Simulation summary

Cu3LiO2 (R-3m, #166); r2SCAN+rVV10; calculated energy gap: 1.5 eV
NbScSi2 (Pmn2_1, #31), (010)-plane biaxial strain: +2.4%, cell clamped out of plane; PBEsol; calculated energy gap: 0.0 eV
CuNiMn2Sb2 (R3m, #160), uniaxial strain ∥ [0001]: +1.6%; PBE; calculated energy gap: 0.0 eV
TaWMo2Se8 (P3m1); rev-vdW-DF2; calculated energy gap: 0.0 eV
CrPCl, sheet; r²SCAN; calculated energy gap: 1.3 eV
Zn4TeSe3 (P-43m), at 8 GPa; HSE06@PBE; calculated energy gap: 2.2 eV
wurtzite InN (P63mc), +3% biaxial strain in the (0001) plane; HSEsol (remark: doubtful: the step to a band edge, which was taken from another method's bands, may not hold here); calculated energy gap: 0.4 eV; vs measured: unstrained InN (P63mc): band gap 0.7 eV (approximate)
TiSn2Si3O12 (P2); PBE0+D3(BJ); calculated energy gap: 6.0 eV